DFT results

Crystal; System; Functional; Remark; Result
Si-doped AlAs (F-43m, 6.8×10²⁰ cm⁻³, 3.12% of As sites substituted); periodic array of neutral dopants, at the undoped r2SCAN lattice, no spin-orbit coupling; LAK on r2SCAN geometries; not checked against measurements; "band-unfolding weight on the Fermi surface 70 %; Si character of the band at the Fermi surface 12 %; projection of the pristine host band onto the atom the dopant replaces, at the Fermi surface 2.5 %"
Cd-doped AlP (F-43m, 7.6×10²⁰ cm⁻³, 3.12% of Al sites substituted); periodic array of neutral dopants, at the undoped r2SCAN lattice, no spin-orbit coupling; TASK on r2SCAN geometries; not checked against measurements; "band-unfolding weight on the Fermi surface 61 %; Cd character of the band at the Fermi surface 7.9 %; projection of the pristine host band onto the atom the dopant replaces, at the Fermi surface 0.5 %"